DFT results

| Crystal | Symmetry | Method | Average imaginary part of the interband relative permittivity (800–2500 nm) |
|---|---|---|---|
| IrTbGe | Pnma | r2SCAN meta-GGA | 23 |